formula & space group & system & method & remark & result \\
\hline
Ni2Sn3 & #167 & (0001) surface, film thickness 10.9 Å & DFT (PBEsol) & - & surface energy per unit area 1.5 J/m² \\
NbGeTe4 & - & sheet & rMS-RPBEl & - & electronic density of states near the Fermi level (within about 0.4 eV) 0.362 states/eV per atom \\
Sn6Te3SeS4 & #1 & - & PET-OMat-S (machine-learned potential) & - & isotropic aggregate VS 1.371 km/s; elastic-constant Debye temperature TD 147.2 K \\
Hf2SnS4Se2 & #164 & P on the Se site, 1 out of 8 & optB88-vdW & doubtful: the moment doesn't fit the electron count, so bands are partly filled on this k-mesh & cell spin magnetic moment 0.779 Bohr magnetons; largest single-site spin moment (m_max) 0.110 Bohr magnetons \\
La2Ir3Ga & R-3m & neutral La vacancy, 24-atom cell & DFT (PBEsol) & - & electronic density of states near the Fermi level (within about 0.4 eV) 0.584 states/eV per atom \\
Sc3SbSe2 & C2/c & (010) surface, 17.6 Å film & vdW-DF3-opt1 & doubtful: it includes the strain energy of another functional's geometry & surface energy per unit area 1.0 J/m² \\
Sr2Pd4Ge3Si & #115 & neutral Ge vacancy defect (5-fold site), 30-atom supercell & SOGGA & - & electronic density of states near the Fermi level (within about 0.4 eV) 0.465 states/eV per atom \\
Sr5N2S2 & #12 & (1 0 0) surface, film thickness 11.3 Å & HISS & - & calculated electronic band gap 2.1 eV \\
LaSb5O12 & R-3m & - & AM05 & - & calculated widest gap in the density of states around EF 3.333 eV; calculated energy gap between occupied and unoccupied states 3.333 eV \\
Pd2NiAu & #123 & (1 1 0) surface, film thickness 7.9 Å & hybrid DFT (HSE06) & doubtful: the cells may be in different spin or electronic states, so their differences needn't come from the stated change & magnetic moment per atom 0.5 Bohr magnetons per atom \\
Fe2P2O7 & #12 & (0 1 0) surface, film thickness 12.0 Å & DFT (r2SCAN) & - & electron affinity (EA) 3.8 eV \\
GaAl6Sb7 & R3m & neutral Sb vacancy (site 2 of 7), 42-atom cell & HISS & - & calculated energy gap between occupied and unoccupied states 0.000 eV \\
CoPt2 & #63 & (0 0 1) surface, film thickness 3.8 Å & DFT (r2SCAN) & - & electronic density of states near the Fermi level (within about 0.2 eV) 0.981 states/eV per atom; near-EF spin polarization -53.81 %; largest single-site spin moment (m_max) 2.294 Bohr magnetons \\
Ga5P2As2Sb & #5 & In on the Ga site (next to 2 As and 2 P), 1 out of 15 & PBEsol+D3 & doubtful: it includes the strain energy of another functional's geometry & energy of substitution 0.4 eV \\
HgIn2PbICl3 & Cm & - & PET-OMat-S+D3(BJ) (machine-learned potential) & - & isotropic aggregate VS 1.179 km/s; elastic-constant Debye temperature TD 124.8 K \\
ScVSb & Pnma & - & DFT (r2SCAN) & - & lattice parameter a 7.175 Å; lattice parameter b 3.848 Å; lattice parameter c 8.451 Å; ρ_calc 6.196 g/cm³; ⟨dNN⟩ 2.732 Å; minimum interatomic distance 2.588 Å \\